Computed values

At the PBEsol, with HSE06's band energies level, TiCaF6 (space group Fm-3m) shows a hole weighted mobility μw (mobility × DOS mass^(3/2)) of 39 cm² V⁻¹ s⁻¹ and an in-plane hole mobility (ab plane of a tetragonal, trigonal or hexagonal crystal) of 1 cm² V⁻¹ s⁻¹.
According to PBEsol, with HSE06's band energies, Au3Rb3As2 (space group R-3m) has a hole weighted mobility μw (mobility × DOS mass^(3/2)) of 41 cm² V⁻¹ s⁻¹ and an in-plane hole mobility (ab plane of a tetragonal, trigonal or hexagonal crystal) of 7 cm² V⁻¹ s⁻¹.
According to PBEsol, with HSE06's band energies, Al3AgP2Te2 (space group P-4m2) has a hole weighted mobility μw (mobility × DOS mass^(3/2)) of 230 cm² V⁻¹ s⁻¹ and an in-plane hole mobility (ab plane of a tetragonal, trigonal or hexagonal crystal) of 61 cm² V⁻¹ s⁻¹.
At the PBEsol, with HSE06's band energies level, SnGa2MgN4 (space group I-42m) shows a hole weighted mobility μw (mobility × DOS mass^(3/2)) of 200 cm² V⁻¹ s⁻¹ and an in-plane hole mobility (ab plane of a tetragonal, trigonal or hexagonal crystal) of 57 cm² V⁻¹ s⁻¹.